First-principles data

ZrSnSe<sub>4</sub> [Imma] was studied in PBE, where its lattice constant a equals 7.613 Å, its b equals 7.799 Å and its unit cell dimension c equals 11.21 Å.
A Zn-on-In substitution (Zn<sub>In</sub>) in ordered InSb<sub>0.5</sub>As<sub>0.5</sub> [P-4m2] (25% Zn substitution) was studied in r2SCAN, where its lattice constant a equals 4.312 Å, its unit cell dimension c equals 6.409 Å, its average distance from the dopant site to its 4 nearest neighbors equals 2.554 Å and its volume change per atom equals -6.333 %.
Within PBEsol, a S-on-Sb substitution (S<sub>Sb</sub>) (next to 1 Cd and 3 Sn) in CdSnSb<sub>2</sub> [R3m] (substitution level 1/14) is found to have a lattice constant a of 4.623 Å, a unit cell dimension c of 21.94 Å, an average distance from the dopant site to its 4 nearest neighbors of 2.729 Å and a volume change per atom of -1.440 %.
Within r2SCAN, InGaMgO<sub>4</sub> [R3m] is found to have a lattice constant a of 3.337 Å and a unit cell dimension c of 25.28 Å.
Within PBE, a Ge-on-P substitution (Ge<sub>P</sub>) in ordered In<sub>0.5</sub>Al<sub>0.5</sub>P<sub>0.5</sub>Sb<sub>0.5</sub> [R3m] (substitution level 1/7) is found to have a lattice constant a of 4.315 Å, a unit cell dimension c of 21.16 Å, an average distance from the dopant site to its 4 nearest neighbors of 2.588 Å and a volume change per atom of 0.887 %.
A P-on-C substitution (P<sub>C</sub>) (site 2 of 4) in NbSi<sub>3</sub>C<sub>4</sub> [P3m1] (substitution level 1/16) was studied in r2SCAN, where its lattice constant a equals 3.136 Å, its unit cell dimension c equals 10.92 Å, its average distance from the dopant site to its 4 nearest neighbors equals 2.330 Å and its volume change per atom equals 2.460 %.
Within r2SCAN, Ga substituting for Al in In3AlN4 [Pm] (1 in 4) is found to have a lattice constant a of 5.566 Å, a b of 3.427 Å, a unit cell dimension c of 5.982 Å, an average distance from the dopant site to its 4 nearest neighbors of 2.004 Å and a volume change per atom of 0.571 %.
Within PBEsol, In substituting for Si in Mg2SnSiN4 [I-4] (1 in 4) is found to have a lattice constant a of 4.734 Å, a unit cell dimension c of 9.051 Å, an average distance from the dopant site to its 4 nearest neighbors of 2.109 Å and a volume change per atom of 3.900 %.
Within PBE, CoPtSi<sub>4</sub> [R-3m] is found to have a lattice constant a of 3.910 Å and a unit cell dimension c of 19.73 Å.
A Nb-on-Zr substitution (Nb<sub>Zr</sub>) (site 1 of 2) in HfZr<sub>2</sub>N<sub>3</sub> [P-3m1] (25% Nb substitution) was studied in PBE, where its lattice constant a equals 3.141 Å, its unit cell dimension c equals 16.48 Å, its average distance from the dopant site to its 6 nearest neighbors equals 2.243 Å and its volume change per atom equals -2.124 %.
Within PBEsol, a Cd-on-Al substitution (Cd<sub>Al</sub>) (site 5 of 5) in RuCu<sub>4</sub>Al<sub>10</sub> [R-3m] (10% Cd substitution) is found to have a lattice constant a of 4.079 Å, a unit cell dimension c of 50.89 Å, an average distance from the dopant site to its 4 nearest neighbors of 2.591 Å and a volume change per atom of 2.497 %.
Zr2SSe2Te [P3m1] was studied in r2SCAN+D3(BJ), where its lattice constant a equals 3.714 Å and its unit cell dimension c equals 26.28 Å.
Within r2SCAN, an Au-on-Pt substitution (Au<sub>Pt</sub>) (6-fold site) in jacutingaite (Pt<sub>2</sub>HgSe<sub>3</sub>) (25% Au substitution) is found to have a lattice constant a of 7.561 Å, a unit cell dimension c of 5.296 Å, an average distance from the dopant site to its 6 nearest neighbors of 2.652 Å and a volume change per atom of 1.494 %.
Within LDA, a Fe-on-Ti substitution (Fe<sub>Ti</sub>) in TiTaW<sub>2</sub>Mo<sub>4</sub> [R-3m] (substitution level 1/4) is found to have a lattice constant a of 4.413 Å, a unit cell dimension c of 21.61 Å, an average distance from the dopant site to its 8 nearest neighbors of 2.669 Å and a volume change per atom of -0.681 %.
GeSi<sub>3</sub>C<sub>3</sub>Sn [R3m] was studied in PBEsol, where its lattice constant a equals 3.346 Å, its unit cell dimension c equals 34.23 Å, its crystallographic density D<sub>x</sub> equals 4.677 g/cm^3, its mean nearest-neighbour (NN) spacing equals 1.955 Å and its shortest interatomic distance d<sub>min</sub> equals 1.862 Å.
A Pb-on-Al substitution (Pb<sub>Al</sub>) in ordered ScIn<sub>0.5</sub>Al<sub>0.5</sub>O<sub>3</sub> [R3] (substitution level 1/4) was studied in r2SCAN, where its lattice constant a equals 5.314 Å, its unit cell dimension c equals 14.18 Å, its average distance from the dopant site to its 6 nearest neighbors equals 2.290 Å and its volume change per atom equals 4.327 %.
HfZr3O8 [Pmm2] was studied in PBEsol, where its lattice constant a equals 3.578 Å, its b equals 7.155 Å and its unit cell dimension c equals 5.165 Å.
Within r2SCAN, C substituting for N (site 6 of 6) in Sc3YAl2N6 [Cm] (5.56% C) is found to have a lattice constant a of 11.81 Å, a b of 3.487 Å, a unit cell dimension c of 7.863 Å, an average distance from the dopant site to its 5 nearest neighbors of 2.322 Å and a volume change per atom of 1.101 %.
Within PBEsol, Au substituting for Ni in half-Heusler LuNiBi [F-43m] (12.5% Au) is found to have a lattice constant a of 6.365 Å, an average distance from the dopant site to its 8 nearest neighbors of 2.855 Å and a volume change per atom of 2.605 %.
Ge<sub>4</sub>NF<sub>4</sub>Cl [Cm] was studied in rVV10, where its lattice constant a equals 10.16 Å, its b equals 8.058 Å, its unit cell dimension c equals 4.934 Å, its crystallographic density D<sub>x</sub> equals 3.422 g/cm^3, its mean nearest-neighbour (NN) spacing equals 1.997 Å and its cell angle beta (conventional cell) equals 91.43 °.
Within PBEsol, zinc-blende gallium bismide is found to have a lattice constant a of 6.332 Å, a crystallographic density D<sub>x</sub> of 7.292 g/cm^3, a mean nearest-neighbour (NN) spacing of 2.742 Å and a shortest interatomic distance d<sub>min</sub> of 2.742 Å.
ordered NiGe<sub>0.5</sub>Si<sub>0.5</sub> [P2<sub>1</sub>/m] was studied in PBE, where its lattice constant a equals 5.289 Å, its b equals 3.408 Å and its unit cell dimension c equals 5.766 Å.
Within PBEsol, WNbO<sub>4</sub> [Cmmm] is found to have a lattice constant a of 6.988 Å, a b of 7.040 Å and a unit cell dimension c of 2.765 Å.
NbWS2Se2 [P3m1] was studied in PBE+D3(BJ), where its lattice constant a equals 3.287 Å and its unit cell dimension c equals 12.34 Å.
Al2AsSb [R3m] was studied in PBE, where its lattice constant a equals 4.227 Å, its unit cell dimension c equals 20.74 Å, its crystallographic density D<sub>x</sub> equals 3.890 g/cm^3, its mean nearest-neighbour (NN) spacing equals 2.541 Å and its shortest interatomic distance d<sub>min</sub> equals 2.489 Å.
CdO [Fm-3m] was studied in r2SCAN, where its lattice constant a equals 4.706 Å, its crystallographic density D<sub>x</sub> equals 8.184 g/cm^3, its mean nearest-neighbour (NN) spacing equals 2.353 Å and its shortest interatomic distance d<sub>min</sub> equals 2.353 Å. In the lab, it shows a = 4.7 Å and a density of 8.15 g/cm³ (rock-salt).
Ge substituting for P in Ga4SbP3 [P-43m] (1 in 12) was studied in PBE, where its lattice constant a equals 5.699 Å, its average distance from the dopant site to its 4 nearest neighbors equals 2.468 Å and its volume change per atom equals 0.750 %.
Within PBEsol, a Cu-on-Mg substitution (Cu<sub>Mg</sub>) (site 2 of 2) in ordered Mg<sub>0.8</sub>Zn<sub>0.2</sub>O [C2/m] (substitution level 1/20) is found to have a lattice constant a of 9.891 Å, a b of 2.978 Å, a unit cell dimension c of 7.316 Å, an average distance from the dopant site to its 6 nearest neighbors of 2.126 Å and a volume change per atom of 0.050 %.
GdLuO<sub>3</sub> [P3m1] was studied in PBEsol, where its lattice constant a equals 3.618 Å and its unit cell dimension c equals 5.746 Å.
magnesium aluminium oxide [R3m] was studied in PBE, where its lattice constant a equals 5.748 Å and its unit cell dimension c equals 14.20 Å.
ordered Mg<sub>0.25</sub>Zn<sub>0.75</sub>S<sub>0.5</sub>Se<sub>0.5</sub> [P3m1] was studied in r2SCAN, where its lattice constant a equals 3.957 Å and its unit cell dimension c equals 12.94 Å.
Within PBE, Li substituting for Au in Nb3Au [Pm-3n] (1 in 8) is found to have a lattice constant a of 5.222 Å, an average distance from the dopant site to its 12 nearest neighbors of 2.871 Å and a volume change per atom of -0.523 %.